First-principles data

Formula  Symmetry  Theory  Orientationally averaged effective hole mass (harmonic average) [m_0]  Hill shear modulus [GPa]  Polycrystalline Young's modulus (Hill) [GPa]  Elastic stiffness constant C11 [GPa]  Elastic stiffness constant C12 [GPa]
YGaO₂S  P4mm, #99  DFT-PBEsol  0.702  56.37  145.3  205.7  108.7